According to PBEsol on HSE06 geometries, O on As's site next to Si on As's site in zinc-blende GaAs (F-43m) (charge -1, spin 1/2, about C1 symmetry, nucleus: Ga with 3 As at 2.46 to 2.47 Å, with the most spin) (remark: this charge is never the stable one; the isotropic part lacks core polarization) has a gallium-69 contact hyperfine constant of 1292 MHz and a Ga-69 dipolar hyperfine constant A_dip (A∥ = A_iso + 2A_dip) of 59.0 MHz. According to DFT-r2SCAN, niobium nitride (Fm3̄m) (under [211] uniaxial tensile stress) (remark: in r2SCAN the structure is unstable, or nearly so, even before it's strained) has a strain energy at 15% tensile strain of 132.1 meV/atom, a strain energy at 17.5% tensile strain of 173.8 meV/atom, a strain energy at 20% tensile strain of 221.9 meV/atom, a strain energy at 22.5% tensile strain of 274.7 meV/atom, a strain energy at 25% tensile strain of 329.7 meV/atom and a strain energy at 26.2% tensile strain of 357.0 meV/atom.